According to r2SCAN+rVV10, a H interstitial defect (Hᵢ) in tetragonal ZnAl₂GeAs₄ (space group I4̄) has an E_bind (single H interstitial) of -1.56 eV, a volume change on inserting one H atom of 12.3 Å3 and a change in total cell magnetisation on addition of one hydrogen atom of 0.00 μ_B. According to r²SCAN, a H interstitial defect (Hᵢ) in hexagonal Ta₆MoN₇ (space group P6̄2m) has an E_bind (single H interstitial) of -0.89 eV, a volume change on inserting one H atom of 1.8 Å3 and a change in total cell magnetisation on addition of one hydrogen atom of 0.00 μ_B. At the r²SCAN level, a H interstitial defect (Hᵢ) in monoclinic LaCuAl₃ (space group C2/m) shows an E_bind (single H interstitial) of 0.95 eV, a volume change on inserting one H atom of -1.1 Å3 and a change in total cell magnetisation on addition of one hydrogen atom of 0.00 μ_B. According to r²SCAN, a H interstitial defect (Hᵢ) in L12 VCo₃ has an E_bind (single H interstitial) of -0.02 eV, a volume change on inserting one H atom of 1.1 Å3, a change in total cell magnetisation on addition of one hydrogen atom of -0.93 μ_B and a drop in the cell's total magnetization with one H atom added of 0.93 μ_B. According to PBEsol, a H interstitial defect (Hᵢ) in orthorhombic Ti₂Os₃Si (space group Cmmm) has an E_bind (single H interstitial) of -0.63 eV, a volume change on inserting one H atom of 3.1 Å3 and a change in total cell magnetisation on addition of one hydrogen atom of 0.00 μ_B. According to r2SCAN+rVV10, interstitial H in AgInTe2 (space group I-42d) (remark: in a cell of 8 atoms) has an E_bind (single H interstitial) of -1.10 eV and a volume change on inserting one H atom of -42.9 Å3. At the r²SCAN level, a H interstitial defect (Hᵢ) in cubic Ir₈ZnAl₇ (space group Pm3̄m) shows an E_bind (single H interstitial) of -1.47 eV, a volume change on inserting one H atom of 4.7 Å3 and a change in total cell magnetisation on addition of one hydrogen atom of 0.00 μ_B. At the r²SCAN level, a H interstitial defect (Hᵢ) in orthorhombic MoAlGe (space group Fdd2) shows an E_bind (single H interstitial) of -0.39 eV, a volume change on inserting one H atom of 2.9 Å3 and a change in total cell magnetisation on addition of one hydrogen atom of 0.00 μ_B. According to r²SCAN, interstitial H in W4ReSi10 (space group Immm) has an E_bind (single H interstitial) of -1.92 eV, a volume change on inserting one H atom of 3.6 Å3 and a change in total cell magnetisation on addition of one hydrogen atom of 0.00 μ_B. According to r²SCAN, interstitial H in Fe2Ni3Al (space group P4/mmm) has an E_bind (single H interstitial) of -0.17 eV, a volume change on inserting one H atom of 2.1 Å3, a change in total cell magnetisation on addition of one hydrogen atom of 0.08 μ_B and a drop in the cell's total magnetization with one H atom added of -0.08 μ_B. According to r²SCAN, a H interstitial defect (Hᵢ) in cubic Pt₄Ga₃Ge₅ (space group P4̄3m) (remark: sensitive to the k-mesh) has an E_bind (single H interstitial) of -1.00 eV. According to r²SCAN, interstitial H in Ni6OsZn (space group Fm-3m) has an E_bind (single H interstitial) of -0.07 eV, a volume change on inserting one H atom of 1.9 Å3, a change in total cell magnetisation on addition of one hydrogen atom of -1.01 μ_B and a drop in the cell's total magnetization with one H atom added of 1.01 μ_B. At the r²SCAN level, a H interstitial defect (Hᵢ) in orthorhombic Re₂₃OsAl₂₄Si₂₄ (space group Amm2) shows an E_bind (single H interstitial) of -1.55 eV, a volume change on inserting one H atom of 3.5 Å3 and a change in total cell magnetisation on addition of one hydrogen atom of 0.00 μ_B. According to r²SCAN, a H interstitial defect (Hᵢ) in hexagonal WNiB (space group P6̄2m) has an E_bind (single H interstitial) of -1.01 eV, a volume change on inserting one H atom of 2.3 Å3 and a change in total cell magnetisation on addition of one hydrogen atom of 0.00 μ_B. According to r²SCAN, a H interstitial defect (Hᵢ) in monoclinic Zn₁₉Zr₁₉NbN₄₀ (space group Cm) has an E_bind (single H interstitial) of 2.17 eV, a volume change on inserting one H atom of 0.5 Å3 and a change in total cell magnetisation on addition of one hydrogen atom of 0.00 μ_B. According to r²SCAN, interstitial H in SrB4O7 (space group Pmn21) has an E_bind (single H interstitial) of -3.45 eV, a volume change on inserting one H atom of 6.5 Å3 and a change in total cell magnetisation on addition of one hydrogen atom of 1 μ_B.